First-principles data

[DFT-HSE06] rhombohedral VTiO3 [#161]: calculated lowest direct bandgap = 1.84 eV, density = 4.74 g/cc, energy relative to competing phases = 21 meV per atom
[DFT-HSE06] rhombohedral MoCa3O6 [#167]: calculated bandgap energy = 3.8 eV
[r2SCAN+DMFT at 600 K with a fixed double counting] trigonal GaCo11 [#164], double counting: fixed, kelvin: 600: proportion of states on the magnetic ions at the poorer edge of the DMFT band gap, defined as 0 if the gap is absent or set by a broad band = 0.00 %
[DFT-r2SCAN] rhombohedral Al7GaO12 [#148], (0001) face: specific surface energy = 1.7 J m-2
[DFT-HSE06] cubic TiSr2GeO6 [#225]: calculated lowest direct bandgap = 4.40 eV
[DFT-r2SCAN] trigonal Mg8Sc24B32F3 [#156]: calculated bandgap energy = 0.0 eV
[G0W0 with spin-orbit coupling] rhombohedral CdMgSr2Sb2Te [#160]: calculated bandgap energy = 1.5 eV
[DFT-r2SCAN] cubic BiRb3S3 [#198]: mean atomic volume = 35 A^3/atom
[r2SCAN+rVV10] orthorhombic Al2Zr2SiTe [#63]: density = 5.48 g/cc, energy relative to competing phases = 157 meV per atom, cohesive energy = 5.09 eV/atom, total DOS at the Fermi energy = 0.50 per eV per atom
[DFT-HSE06] Al2GeSe [Pna21]: net magnetic moment μ = 0.0 μB per atom
[DFT-r2SCAN] orthorhombic BaGeC2 [#63]: rigidity modulus = 43 GPa, modulus of elasticity in tension = 107 GPa
[DFT-r2SCAN] tetragonal CdRu2Cr3Ge [#129]: ΔEf = 0.0 eV/atom